Simulation summary

According to r2SCAN+rVV10, a bilayer of SnSSe (Se-Sn-S from the bottom) on GaSe sliding from AbbA BcA to AbbA CaB stacking (sites lettered from the bottom, anions in capitals, strained to a common lattice) (remark: not checked against measurements; the shear stress is rough) has a peak interlayer shear stress (out of AbbA BcA stacking) of 285 MPa.